DFT results

TlIn4Br5 (space group Immm) was studied in r2SCAN meta-GGA (remark: doubtful), where its mean electron mass equals 0.29 m_e.
Within r2SCAN meta-GGA, magnesium cadmium zinc sulfide (Mg2CdZnS4) (space group I-42m) is found to have a mean electron mass of 0.23 m_e.